Simulation summary

Calculations on Sc2TiZnN (P4/mmm) with DFT (r2SCAN) yield a N(E) within ~0.4 eV of EF of 0.507 states/eV per atom.
Calculations on Ba2Mg3In4Al (C222) with TM yield a N(E) within ~0.4 eV of EF of 0.453 states/eV per atom.